DFT-LDA gives NbWVC$_{3}$ (Imm2) a DOS within ~0.2 eV of E$_{F}$ of 0.518 states/eV per atom.

HSE06 hybrid DFT gives Bi$_{3}$GaHf$_{2}$ (P-4m2) ((001) plane strained biaxially by -4.5%) a DOS within ~0.2 eV of E$_{F}$ of 0.293 states/eV per atom, a strain energy E$_{s}$ of 66.29 meV per atom and an average of the two in-plane principal stresses (tension taken as positive) of -10.77 GPa.

r²SCAN+SOC predicts that RhZrHf$_{2}$ (P4/mmm) (ε_[110] = -1.6%, uniaxial) has a DOS within ~0.2 eV of E$_{F}$ of 0.872 states/eV per atom, a mean Fermi velocity ⟨v$_{F}$⟩ of 3.432 10⁵ m/s, a strain energy E$_{s}$ of 2.041 meV per atom and a uniaxial stress (tension positive) of -2.128 GPa.

HSE06 hybrid DFT predicts that GaV (Cmcm) has a DOS within ~0.2 eV of E$_{F}$ of 0.233 states/eV per atom and a mean Fermi velocity ⟨v$_{F}$⟩ of 4.477 10⁵ m/s.

AM05 gives WHfSi$_{2}$C$_{4}$ (P3m1) a DOS within ~0.2 eV of E$_{F}$ of 0.322 states/eV per atom.

LAK predicts that PdTe$_{2}$ (Pnnm) (in the unit cell of NiTe$_{2}$) has a DOS within ~0.2 eV of E$_{F}$ of 0.502 states/eV per atom.

DFT-LDA gives PbSn$_{2}$Si (R3m) a DOS within ~0.2 eV of E$_{F}$ of 0.115 states/eV per atom.

r2SCAN meta-GGA predicts that NiIr$_{2}$Si$_{6}$ (P-3m1) (in the unit cell of Co$_{2}$NiSi$_{6}$) has a DOS within ~0.2 eV of E$_{F}$ of 0.182 states/eV per atom.